First-principles data

At the r²SCAN+rVV10 level, the reaction O-H* + InMe3 → O-InMe2* + CH4 (first ligand exchange) on hydroxylated α-Al2O3(0001) surface with 5.1 nm⁻² terminal and 5.1 nm⁻² bridging OH (1.37 nm² supercell) shows an In–O interatomic distance for the new bond in the product structure of 2.26 angstrom.

At the hybrid DFT (HSE06) level, B-site Si in boron nitride (F-43m) (net magnetization 0 μB (q = +1), 1 μB (q = 0)) (remark: one charge is never the lowest (negative U); depends on the cell's size; such values missed their lab check) shows an emission FWHM at 0 K for hole capture in charge state 0 of 0.47 eV.

At the DFT (r2SCAN) level, an O atom (bonded to 3 In and 1 Zn; 2.75 Å from the defect) at an O vacancy with one H 3.8 Å away (charge -1; as H on metal; the missing O was bonded to 3 In and 1 Zn; the metals nearest to the vacant site are Zn at 1.8 Å, In at 1.8 Å, In at 2.2 Å, Zn at 2.9 Å and In at 3.2 Å) in non-crystalline In-Zn oxide of metal composition In:Zn = 2:1 (remark: such values missed their lab check; a learned potential made the glass; it may ionize in a larger cell; metals trap two of the electrons, and in HSE06 such forms are almost never as stable as charge +1) shows an oxygen-17 quadrupolar coupling C_Q of -1.83 MHz and an asymmetry parameter of the nuclear quadrupole interaction of 0.71.

At the HSE06 ΔSCF on r²SCAN+rVV10 geometries level, a surface Hf atom (bonded to 4 O and 4 F; 2.4 Å below the adsorbate-free surface's top heavy atom) beside reacted AlHMe2 (split into CH3Al (on F) and CH4 (with no bond to the surface)) on fluorinated monoclinic HfO2(-111), with 18.3 F per nm² (coverage 0.76 per nm²) (remark: its lab check passed, but had no case like this; the surface is metastable, as it has a lower form; its calibration, in a metal, may not carry over; other products may be lower; less sure, as electrons probably drifted into a level that the hole pulls down; less sure for a transition metal in a compound) shows a Hf 4f7/2 BE (vs. E_vac of the adsorbate-free surface, one-point calibration to experiment) of 22.89 eV.

According to harmonic transition-state theory on rev-vdW-DF2, RhCl(CO)2(ads) → Rh(CO)2(ads) + Cl(ads) on Rh(111) at a CH3 precoverage of 6.0 nm⁻² (surface cell area 1.01 nm²) (remark: this method missed its lab check on clean surfaces' barriers; the layer rearranges into a higher form than its reference, and a lower one may exist; the search may have missed a lower arrangement of the layer; any barrier to entering the layer is left out; may be too fast, as any rise to the separated fragments isn't counted) has a decadic logarithm of the reactive sticking coefficient at 300 °C in the absence of blocking by the layer of 0.0.

According to DFT (PBEsol), the band of the bend of OH bonded to Ru and Si (one mode per cell) at the reacting site after the step O-Ru(C5H5)* + H2O → O-Ru(OH)* + CpH (earlier: RuCp2 binds at O-H and loses Cp as CpH) on α-cristobalite SiO2(101) surface with 4.9 single silanol groups per nm² (cell area 1.6 nm²) (remark: not checked against measurements; the product may have lower forms) has a surface-normal component of the infrared intensity per cell of 2.9 km/mol.

According to transition-state theory on r²SCAN+rVV10, the reaction Ge-S + H2 → Ge-H + H-S of one molecule with one Ge-S bond in amorphous GeS2 (at one 2.33 Å bond picked for a low transition state, with the attacked Ge bonded to 4 S, and the leaving S to 3 Ge at angles of 76° and 81° to the bond) (remark: not checked against measurements; a learned potential made the glass; a higher saddle may lie on the way; no tunnelling or back reaction) has a log10(A/s⁻¹) at 900 °C (ZPE term included in A) of 9.6.

At the harmonic transition-state theory on optB88-vdW//rev-vdW-DF2 level, the reaction Ni(tmeda)Cl* + Al(C2H5)3Cl* → Ni(tmeda)(C2H5)Cl* + Al(C2H5)2Cl* on Al-terminated NiAl(100) (tmeda: tetramethylethylenediamine) (remark: the same calculation in rev-vdW-DF2 missed its lab check on barriers; close to its periodic image, so may depend on the cell's size; a much lower path may exist; only an estimate, as no saddle converged; further bonds break past the saddle) shows a log10 of the forward reaction rate per site in s⁻¹ at unit coverages and 200 °C of -17.9, a log10 of the forward reaction rate per site in s⁻¹ at unit coverages and 300 °C of -12.9 and a log10 of the forward reaction rate per site in s⁻¹ at unit coverages and 400 °C of -9.3.

According to LC-ωPBE-D3(BJ)/SMD//B3LYP-D4, the aqueous oxidation of the Cd-Te bond of Cd(OH)(H2O)2-TeH (a cluster model of CdTe) by Br2 (3 further explicit waters, etchant at 1 mol/L, multistep oxidation) (remark: this method missed its lab check; a structure keeps a stray imaginary mode; includes the metal's uptake of water; the metal may hold too few waters) has a Gibbs free energy of the reactant complex relative to the separated reactants at 25 °C of 8.7 kJ mol⁻¹, a free energy of the first intermediate with respect to the isolated reactants, bond intact and no new non-aqua group on the metal, 25 °C of -87.8 kJ mol⁻¹, a ΔG of INT2 relative to the separated reactants (bond intact, oxidant cleaved, no new non-water ligand on the metal, 25 °C) of -133.8 kJ mol⁻¹, a Gibbs energy of the third intermediate relative to the separated reactants (with the bond whole and no new group other than water on the metal after the oxidant has split, 25 °C) of -162.2 kJ/mol and a product-complex free energy at 25 °C, referenced to the free reactants of -208.7 kJ mol⁻¹.

According to detailed balance with unit sticking on optB88-vdW//rev-vdW-DF2, AlI3 adsorbed on Al-terminated Ni2Al3(10-11) (remark: the same calculation in rev-vdW-DF2 missed its lab check on binding energies; some starts fell apart, so it may be short-lived) has a log10 of the thermal desorption rate constant k_des in s⁻¹ at 200 °C of -14.2, a log10 of the thermal desorption rate constant k_des in s⁻¹ at 300 °C of -8.8 and a log10 of the thermal desorption rate constant k_des in s⁻¹ at 400 °C of -5.0.

According to DFT (r2SCAN), an O atom (bonded to 4 Hf at 2.12 to 2.25 Å; 4.2 Å into the amorphous HfO2 from the electrode's outer plane) in a stack of a-HfO2 between two TiN(111) contacts (5.2 extra O/nm²) (remark: one small model of the interface; the stack has a lower, rebuilt form) has an O Bader charge (ground state) of -1.40 e.

According to DFT (r2SCAN), an O atom (of a hydroxyl; neighbours Ga at 1.88 Å (which has 4 O), Zn at 2.07 Å (5 O); H at 0.969 Å; 0.97 Å from the defect) at interstitial H (charge +1; as a hydroxyl; nearest metals Ga at 2.4 Å, Zn at 2.5 Å, Ga at 2.8 Å, Zn at 2.9 Å and Ga at 3.1 Å) in amorphous In-Ga-Zn oxide (In:Ga:Zn = 3:2:1) (remark: not checked against measurements; a learned potential made the glass; without the cell's charged background, about 0.2 eV higher per unit of positive charge; with the core hole its sign may differ) has a ΔE_B(O 1s, initial state) with respect to the pristine-film O average of 0.76 eV and an initial-state chemical shift of the O 1s XPS binding energy from the same atom's defect-free value of 0.67 eV.

At the binary-encounter-Bethe (BEB) theory on G0W0 levels//ωB97X-D3(BJ) level, gaseous InFBr2 (name: dibromofluoroindium) (remark: not checked against measurements) shows a total EI cross section (12 eV) of 0.244 Å², a total EI cross section (15 eV) of 2.03 Å², a total EI cross section (20 eV) of 5.02 Å², a total EI cross section (30 eV) of 8.78 Å², a total EI cross section (50 eV) of 12.0 Å² and a total EI cross section (70 eV) of 12.7 Å².

According to ωB97X-D3(BJ), the gas-phase ligand exchange Hf(N(CH3)2)4 + Al(CH3)2Cl → Hf(N(CH3)2)3Cl + Al(N(CH3)2)(CH3)2 has a ΔS of reaction at 1 bar and 298 K of -17.2 J/(mol K) and a ΔZPVE from reactants to products of 5.6 kJ mol⁻¹.

At the BEEF-vdW on rev-vdW-DF2 geometries level, an ordered monolayer of the phosphonic acid C18H39O3P (R-PO(OH)2 → RPO3* + H2, R = octadecyl) on (0001) face of bare ruthenium (2-molecule cell, 4.54 molecules/nm²) (remark: this kind of calculation missed its lab check; such changes were mostly too negative) shows a work-function modification Δϕ due to the coating of -0.97 eV.

According to r²SCAN+rVV10, SiH3(NMe2) adsorbed on amorphous Ta2O5 with 4.7 OH per nm² (intact molecule, surface coverage 0.79 nm^-2) (remark: one small patch, and a learned potential made the glass; the surface is metastable, as it has a lower form) has a Q_Bader(adsorbate), net of 0.11 e and a ΔE_vac on adsorption of -0.24 eV.

According to DFT (r2SCAN), (10-10) cleavage with Al replacing Ga atoms at the fracture plane in gallium(III) nitride (P63mc) (wurtzite, 1.51 Al atoms/nm² (1 per 4 primitive surface cells), charge-neutral supercell, cleaved across an interlayer spacing of 1.84 Å, both faces terminated by Ga and N) (remark: on a k-mesh that may miss the band edges) has a computed electronic band gap (cleaved without relaxation, surfaces far apart) of 0.76 eV.

According to rev-vdW-DF2, the band of the umbrella of CH3 bonded to N (mixed with the antisymmetric deformation of CH3 bonded to N; 3 modes per cell) at the reacting site before the step NMe2* + H* → HNMe2 (earlier: HNMe2 dissociates at a bond to H) on clean (111) surface of iridium (cell area 1.0 nm²) (remark: such values missed their lab check in r2SCAN+rVV10) has an intensity-weighted ⟨ν̃_harm⟩ of 1395 cm-1.

According to ωB97M-V//r²SCAN+rVV10, the reaction Hf* + 4 F* + CO(g) → HfF4(CO)(g) at the added Hf atom (originally bonded to 6 F) on HfF4(100) with one added HfF4 unit (1.52 nm² surface cell) (remark: not checked against measurements) has an overall reaction energy, normalised to the number of atoms removed of 1.85 eV.

According to a collision-limit estimate on ωB97M-V//PBE0-D3(BJ), the gas-phase reaction W(CO)5(PF3) → W(CO)4(PF3) + CO (remark: not checked against measurements) has a log10(k∞,max/s⁻¹) at 200 °C of -2.3, a log10(k∞,max/s⁻¹) at 300 °C of 1.3 and a log10(k∞,max/s⁻¹) at 400 °C of 3.8.

According to r²SCAN-D4//ωB97X-D3(BJ), Mo(CH3O)2Cl3 + CH3OH → Mo(CH3O)3Cl2 + HCl (gas-phase protonolysis) (remark: the same calculation in ωB97M-V missed its lab check on transition metals' reaction enthalpies) has a Δ_rH(298 K) of 4.6 kJ mol⁻¹.

According to HSE06-D3(BJ)//r²SCAN+rVV10, the ligand transfer F* + SiCl3(CH3) → Cl* + SiFCl2(CH3), which hands Cl to a top In atom (originally bonded to 3 O and 3 F) on fluorinated bixbyite In2O3(111) with 3.4 F/nm² (1.78 nm² surface cell) (remark: r2SCAN+rVV10 missed its lab check on barriers; the reagent may bind far more strongly at the surface's O) has a ΔE‡ relative to the adsorbed state of 0.77 eV and a max_(i<j) (E_j − E_i) along the reaction path, including desorption of 0.77 eV.

At the r²SCAN+rVV10 level, a V_O carrying 2 extra H atoms near the amorphous SiO2/single-layer MoS2 interface (distance from interface 1 into the amorphous SiO2: 1.8 Å) (remark: one site in one model; includes a wider rearrangement of the stack; not checked against measurements) shows a binding energy (positive if bound) relative to 2 free H atoms (Fermi level at the VBM of monolayer MoS2) of 5.95 eV.

At the PBEsol ΔSCF on r²SCAN+rVV10 geometries level, a Cl atom (bonded to Mo, and to 2 Zn of the surface) of intact adsorbed MoO2Cl2 on wurtzite ZnO(10-10) bearing 11.9 F per nm² after fluorination (θ = 0.75 nm⁻²) (remark: not checked against measurements; the surface is metastable, as it has a lower form; partly dissociated, with a bond stretched by over 18%; at best metastable, as a reacted form is lower; a bond of the surface opens) shows a ΔBE(Cl 2p3/2) vs. Cl bonded to Mo in MoO2Cl2(g) of -1.52 eV.